First-principles data

## Be₃CuS₄ [P-43m, #215]
LAK results
remark: doubtful: it includes the strain energy of another functional's geometry
formation energy referenced to the F-43m phases of BeS and CuS: 88.48 meV atom⁻¹